r2SCAN meta-GGA gives a single nitrogen impurity atom in ZrAl4C4 (space group P-3m1) a C-site substitutional solution enthalpy of N of -3.45 eV, a solution energy of N on the C site at saturation of -0.57 eV and a misfit volume of substitutional nitrogen on the carbon sublattice of -3.7 Å³.
r2SCAN meta-GGA predicts that a single nitrogen impurity atom in Ti7TaC8 (space group Fm-3m) has a C-site substitutional solution enthalpy of N of -3.13 eV, a solution energy of N on the C site at saturation of 0.04 eV and a misfit volume of substitutional nitrogen on the carbon sublattice of -1.3 Å³.